Simulation summary

PW91 predicts that AgCuN (space group P-6m2) has a density of states within about 0.2 eV of the Fermi level of 0.400 states/eV per atom and a mean Fermi velocity of 5.238 10⁵ m/s.

vdW-DF-cx gives CoN2 (space group P-3m1) a density of states within about 0.2 eV of the Fermi level of 0.820 states/eV per atom and a mean Fermi velocity of 3.230 10⁵ m/s.

DFT-LDA gives the vanadium tungsten nitride VWN<sub>2</sub> (space group Imm2) a density of states within about 0.2 eV of the Fermi level of 0.510 states/eV per atom and a mean Fermi velocity of 3.952 10⁵ m/s.

DFT (PBE) predicts that the niobium molybdenum arsenide NbMoAs<sub>4</sub> (space group Cm) (uniaxial strain ε = -1.2% along [010]) has a density of states within about 0.2 eV of the Fermi level of 0.463 states/eV per atom, an energy relative to the unstrained cell of 1.297 meV/atom and a uniaxial stress, positive in tension of -1.916 GPa.

revPBE predicts that rock-salt TiN (space group Fm-3m) (+3.6% biaxial strain in the (001) plane) has a density of states within about 0.2 eV of the Fermi level of 0.464 states/eV per atom and a mean Fermi velocity of 6.552 10⁵ m/s.

DFT (PBE) gives YSc<sub>2</sub>BN<sub>4</sub> (space group I-4m2) (remark: doubtful) a density of states within about 0.2 eV of the Fermi level of 0.051 states/eV per atom.

DFT-LDA gives a sheet of WTiSe3Te a density of states within about 0.2 eV of the Fermi level of 0.587 states/eV per atom.

BLYP gives the niobium chromium selenide Nb<sub>2</sub>CrSe<sub>4</sub> (space group C2/m) (uniaxial strain ε = -1% along [100]) (remark: doubtful) a density of states within about 0.2 eV of the Fermi level of 1.082 states/eV per atom, an energy relative to the unstrained cell of 0.803 meV/atom and a uniaxial stress, positive in tension of -1.171 GPa.

WC gives the tantalum nitride TaN (space group P6<sub>3</sub>/mmc) a density of states within about 0.2 eV of the Fermi level of 0.256 states/eV per atom and a mean Fermi velocity of 4.789 10⁵ m/s.

PBE+D3(BJ) gives AuAsPF (space group P3m1) a density of states within about 0.2 eV of the Fermi level of 0.596 states/eV per atom and a mean Fermi velocity of 3.818 10⁵ m/s.

DFT (PBEsol) predicts that the tin carbide SnC (space group R-3m) has a density of states within about 0.2 eV of the Fermi level of 0.141 states/eV per atom.

revPBE gives the tungsten niobium oxide WNbO<sub>4</sub> (space group Cmmm) a density of states within about 0.2 eV of the Fermi level of 0.519 states/eV per atom.